Simulation summary

We ran LDA on GdScO2 [No. 166] (at p = 12 GPa) and found that its net magnetic moment is 1.74 μB per atom.